Simulation summary

Compound	Space group	System	Functional	Remark	Result
Co2TiSi2	I4/mmm	-	vdW-DF3-opt2	-	density of electronic states g(E) within roughly 0.2 eV on either side of the Fermi level 0.551 states/eV per atom
Mg<sub>2</sub>Pd	P-3m1	-	AM05	-	density of electronic states g(E) within roughly 0.2 eV on either side of the Fermi level 0.361 states/eV per atom
TiHfNiAu	P4mm	-	DFT-LDA	-	density of electronic states g(E) within roughly 0.2 eV on either side of the Fermi level 0.689 states/eV per atom; average Fermi velocity 3.219 10⁵ m/s
HgSnSe	Cmme	-	r2SCAN+rVV10	-	density of electronic states g(E) within roughly 0.2 eV on either side of the Fermi level 0.121 states/eV per atom
Ni<sub>4</sub>TeS<sub>3</sub>	Pm	+0.75% [100] uniaxial strain	r2SCAN+rVV10+SOC	-	density of electronic states g(E) within roughly 0.2 eV on either side of the Fermi level 0.701 states/eV per atom
NbCu<sub>3</sub>	P4/mmm	-	SG4	-	density of electronic states g(E) within roughly 0.2 eV on either side of the Fermi level 0.535 states/eV per atom; average Fermi velocity 5.219 10⁵ m/s
CsCl-type MgTl	-	-	DFT-LDA	-	density of electronic states g(E) within roughly 0.2 eV on either side of the Fermi level 0.360 states/eV per atom; average Fermi velocity 14.00 10⁵ m/s
Ca<sub>2</sub>GaSi	Amm2	-	r2SCAN meta-GGA	-	density of electronic states g(E) within roughly 0.2 eV on either side of the Fermi level 0.289 states/eV per atom; average Fermi velocity 4.547 10⁵ m/s; directionally averaged bare plasma frequency 2.615 eV; ρ × λ (directional average) 36.17 10⁻¹⁶ Ω m²
blue gold (AuIn<sub>2</sub>)	-	uniaxial ε_[111] = +1.6%, ε<sub>⊥</sub> = 0	PBEsol+SOC	-	density of electronic states g(E) within roughly 0.2 eV on either side of the Fermi level 0.351 states/eV per atom; average Fermi velocity 10.80 10⁵ m/s; strain energy per atom 1.543 meV/atom; uniaxial stress σ (positive in tension) 1.550 GPa
BaCaPd<sub>2</sub>Al<sub>4</sub>	Amm2	-	rVV10	-	density of electronic states g(E) within roughly 0.2 eV on either side of the Fermi level 0.414 states/eV per atom
BaAuZn<sub>2</sub>Sn	I4mm	-	DFT (PBEsol)	-	density of electronic states g(E) within roughly 0.2 eV on either side of the Fermi level 0.400 states/eV per atom; shear modulus (VRH average) 24.99 GPa; isotropic Young's modulus in the Voigt–Reuss–Hill (VRH) scheme 66.15 GPa; stiffness matrix element C11 109.6 GPa; stiffness matrix element C12 23.49 GPa; stiffness matrix element C13 51.98 GPa
Ru<sub>2</sub>AlCu	R-3m	cell parameters taken from Ru<sub>2</sub>NiCu	DFT (PBEsol)	doubtful	density of electronic states g(E) within roughly 0.2 eV on either side of the Fermi level 0.874 states/eV per atom
Zr<sub>4</sub>C<sub>3</sub>O	Cmmm	-	DFT (PBEsol)	-	density of electronic states g(E) within roughly 0.2 eV on either side of the Fermi level 0.247 states/eV per atom; shear modulus (VRH average) 163.5 GPa; isotropic Young's modulus in the Voigt–Reuss–Hill (VRH) scheme 397.3 GPa; isotropic Poisson ratio (VRH) 0.215; longitudinal sound velocity v<sub>l</sub> (polycrystalline) 8.071 km s⁻¹; transverse acoustic velocity v<sub>T</sub> in polycrystalline form 4.861 km s⁻¹
TaVGe	Fmmm	-	r2SCAN+SOC	-	density of electronic states g(E) within roughly 0.2 eV on either side of the Fermi level 0.730 states/eV per atom
TaNbCu3Al3	P4mm	under biaxial strain of +3% in the (001) plane, other dimensions fixed	r2SCAN+D3(BJ)-ATM	-	density of electronic states g(E) within roughly 0.2 eV on either side of the Fermi level 0.506 states/eV per atom; strain energy per atom 26.17 meV/atom; average of the two in-plane principal stresses (tension taken as positive) 8.980 GPa
hexagonal diamond Sn	P63/mmc	-	MS2	-	density of electronic states g(E) within roughly 0.2 eV on either side of the Fermi level 0.040 states/eV per atom